Computed values

Mg2Ni3O8 (R-3m) (temperature: 300) was studied in r2SCAN+U, where its c-axis lattice thermal conductivity at 300 K from the Boltzmann transport equation with r2SCAN+U equals 12.21 W/m·K.